First-principles data

In2GaN3 (No. 157), v_Ga⁰, 36-atom supercell by DFT (PBEsol) (remark: doubtful: the moment doesn't fit the electron count, so bands are partly filled on this k-mesh) → computed occupied-unoccupied gap 0.000 eV
Ca3SiO (Imma), Cr substituting for Ca (10-fold site), 16.7% Cr by HSE06 hybrid DFT → computed occupied-unoccupied gap 0.000 eV, M_tot per cell 4 Bohr magnetons, highest spin moment of any atom 3.437 Bohr magnetons